Computed values

DFT (r2SCAN) run on triclinic Hf9Ta7N24 (P-1, triclinic) finished: net moment = 0.00 μB per atom
DFT (r2SCAN) run on orthorhombic W4BeB4 (Cmcm, orthorhombic) finished: net moment = 0.00 μB per atom